{"compound": "freestanding (210)-oriented brookite (Pbca) TiO2 film 4 cation layers thick", "system": "indexed on a 9.2 × 5.4 × 5.1 Å cell, with 7 H2O taken up on each face per 73 Å² cell", "method": "r²SCAN+rVV10", "remark": "this method missed its lab check", "surface energy σ (mean of both faces, relative to the crystal and free H2O at 0 K) [J/m²]": -0.55, "reaction energy per H2O taken up by the bare film (negative if exothermic) [eV]": -1.079}
{"compound": "self-standing CeO2(100) film of 6 cationic layers derived from the bulk Fm-3m fluorite structure", "system": "with 1 HF taken up on each face per 29 Å² cell", "method": "one-shot HSE06 on r²SCAN+rVV10 orbitals and geometries", "remark": "not checked against measurements", "surface energy σ (mean of both faces, relative to the crystal and free HF at 0 K) [J/m²]": 0.41, "energy relative to bulk cubic fluorite (Fm-3m) and free HF at 0 K [meV per cation]": 127.2, "reaction energy per HF taken up by the bare film (negative if exothermic) [eV]": -2.012}
{"compound": "Ni", "space_group": "Fm-3m", "system": "(553) surface, unreconstructed, vicinal to (111)", "method": "PBEsol", "remark": "not checked against measurements", "surface energy σ [J/m²]": 2.54, "observed": "Ni (Fm-3m): mean surface energy 2.28 J/m² (solid-vapor surface)"}
{"compound": "cubic TiN (titanium nitride)", "space_group": "Fm-3m", "system": "(112) surface plane, unreconstructed, vicinal to Ti-ended (111), lowest-energy edge termination in PBEsol at midway chemical potentials, whose least coordinated atom is N with 3 neighbours, with 1.3 more N atoms per period than the crystal and its terraces would have", "method": "r²SCAN+rVV10 on rescaled PBEsol geometries", "remark": "not checked against measurements; a single point with large forces left, so relaxing it would change the energy; run without spin, though a magnetic state lies lower", "surface energy σ (chemical potentials midway between the pure elements' limits) [J/m²]": 3.31}
{"compound": "unsupported 8-cation-layer (101) slab cleaved from ferroelectric o-Hf0.5Zr0.5O2 (Pca21)", "system": "polar axis c, Hf and Zr in alternate planes, at +1.5% biaxial strain, with 1 × (OH⁻ added on the positive face and H⁺ added on the negative face) per 38 Å² cell", "method": "HSE06 on r²SCAN+rVV10 geometries", "remark": "not checked against measurements", "surface energy σ (mean of both faces, relative to the equally strained crystal and free H2O at 0 K) [J/m²]": 1.17, "energy with respect to strain-free monoclinic bulk (P21/c) and isolated H2O molecules at 0 K [meV per cation]": 428.4, "parent-crystal energy at the film's strain, referenced to the bulk monoclinic P21/c phase at zero strain [meV per cation]": 83.5}
{"compound": "substrate-free HfO2 film 2 cation layers thick, cut parallel to the (211) plane of the antipolar Pbca crystal", "system": "indexed on a 10.0 × 5.2 × 5.0 Å cell, bare", "method": "LDA on r²SCAN+rVV10 geometries", "remark": "not checked against measurements; it may have no barrier to the lower form; only metastable", "surface energy σ (mean of both faces) [J/m²]": 1.54, "E_rel (reference: bulk monoclinic P21/c) [meV per cation]": 1106.3, "magnitude of the vacuum potential step across the slab [eV]": 0.00}
{"compound": "substrate-free ZrO2 film 5 cation layers thick, cut parallel to the (001) plane of the tetragonal P42/nmc crystal", "system": "indexed on a 3.6 × 3.6 × 5.2 Å cell, bare", "method": "LDA on r²SCAN+rVV10 geometries", "remark": "not checked against measurements; it may have no barrier to the lower form; only metastable", "surface energy σ (mean of both faces) [J/m²]": 1.66, "E_rel (reference: bulk monoclinic P21/c) [meV per cation]": 590.0, "magnitude of the vacuum potential step across the slab [eV]": 0.01}
{"compound": "a free-standing (101) film of 3 cation layers cut from rutile (P42/mnm) SnO2", "system": "bare", "method": "HSE06 on r²SCAN+rVV10 geometries", "remark": "not checked against measurements", "surface energy σ (mean of both faces) [J/m²]": 1.64, "total energy referenced to the bulk rutile structure (space group P42/mnm) [meV per cation]": 926.8, "magnitude of the vacuum potential step across the slab [eV]": 0.00}
{"compound": "a free-standing (10-10) film of 10 cation layers cut from α (corundum, R-3c) Ga2O3", "system": "indexed on a 5.0 × 5.0 × 13.4 Å cell, with 3 HF taken up on each face per 67 Å² cell", "method": "r²SCAN+rVV10", "remark": "not checked against measurements", "surface energy σ (mean of both faces, relative to the crystal and free HF at 0 K) [J/m²]": 0.50, "energy of formation from bulk β (C2/m) and free HF at 0 K [meV per cation]": 104.0, "parent-phase energy relative to β (C2/m) [meV per cation]": -1.3, "reaction energy per HF taken up by the bare film (negative if exothermic) [eV]": -2.131}
{"compound": "isolated GeO2(100) slab of 12 cation planes built from the α-PbO2-like Pbcn phase", "system": "indexed on a 4.3 × 5.3 × 4.8 Å cell, bare", "method": "one-shot HSE06 on r²SCAN+rVV10 orbitals and geometries", "remark": "not checked against measurements", "surface energy σ (mean of both faces) [J/m²]": 1.64, "total energy referenced to the bulk rutile structure (space group P42/mnm) [meV per cation]": 332.0, "ΔE_bulk of the parent crystal vs. rutile (P42/mnm) [meV per cation]": 115}
{"compound": "unsupported (01-11) film of hexagonal (P-3m1) La2O3, 6 cation layers thick", "system": "indexed on a 3.9 × 3.9 × 6.1 Å cell, at +2% biaxial strain, bare", "method": "LDA on r²SCAN+rVV10 geometries", "remark": "not checked against measurements", "surface energy σ (mean of both faces, relative to the equally strained crystal) [J/m²]": 0.89, "energy relative to the bulk hexagonal (P-3m1) phase without strain [meV per cation]": 290.4, "energy of the equally strained crystal that it was cut from relative to the bulk hexagonal (P-3m1) phase without strain [meV per cation]": 26.7, "magnitude of the vacuum potential step across the slab [eV]": 0.00}